Calculated properties

compound & space group & system & functional & remark & result \\
\hline
GaP & F-43m & Frank partial of vacancy type, Burgers vector 1/3⟨111⟩, line along ⟨110⟩, fault plane (111), core structure: 5/7 ring, with every atom fourfold, dipole array with cores 16 Å apart & r²SCAN & not checked against measurements; the cell has little or no gap, so it may not be converged & dislocation core energy per unit length (core radius r$_{c}$ = b), average of the Ga and P cores 0.956 eV/Å; average line energy of the Ga- and P-terminated dislocation cores, sum of core, elastic strain and fault terms 1.237 eV/Å \\
Ge & Fd$\bar{3}$m & full screw dislocation, 1/2⟨110⟩ dislocation, line along ⟨110⟩, most stable core structure found, dipole array with a core–core distance of 20 Å & r²SCAN & not checked against measurements; the cell has little or no gap, so it may not be converged; a split core, whose energy depends on the cell; the lowest core is split in two, so its energy depends on the cell & core energy for a core radius of one Burgers vector 0.295 eV/Å; line energy of the dislocation, sum of core energy and elastic strain energy 0.740 eV/Å \\
InN & P6$_{3}$mc & basal-plane full screw dislocation, Burgers vector 1/3⟨11-20⟩, line along ⟨11-20⟩, core structure: shuffle set, in the middle of a six-membered ring, dipole array with cores 17 Å apart & r²SCAN & not checked against measurements; the cell has little or no gap, so it may not be converged & core energy for a core radius of one Burgers vector 0.524 eV/Å; line energy of the dislocation, sum of core energy and elastic strain energy 0.867 eV/Å \\
ZnS & F-43m & 30° Shockley partial, Burgers vector 1/6⟨112⟩, line along ⟨110⟩, glide plane (111), core structure: glide set, unreconstructed, dipole array with cores 18 Å apart & r²SCAN & not checked against measurements & dislocation core energy per unit length (core radius r$_{c}$ = b), average of the S and Zn cores 0.176 eV/Å; average line energy of the S- and Zn-terminated dislocation cores, sum of core, elastic strain and fault terms 0.346 eV/Å; Kb²/4π 0.091 eV/Å; dislocation excess volume per unit length (average of S and Zn cores) 1.5 Å³/Å \\